Computed values

| Crystal | Symmetry | System | Theory | Computed band gap [eV] |
|---|---|---|---|---|
| Ca1 N1 Rh1 Si1 | #129 | - | DFT-HSE06 | 0.0 |
| H1 I1 Se1 Zr1 | - | free-standing 2D crystal, bilayer, 180° twist, Se on top of H | vdW-DF-cx | 0.2 |